{"formula": "3C-SiC", "case": "phosphorus–vacancy defect pair (P(Si)–V(Si)), polytype 3C, total charge Q = -1, local symmetry Cs", "xc": "HSE06 at r²SCAN's lattice", "defect bond length d_P-C (shortest) [Å]": 1.704}